Calculated properties

TlSeS [P21/c, #14] | r²SCAN | mean distance d_avg of the 5 nearest atoms from the Tl site: 2.798 angstrom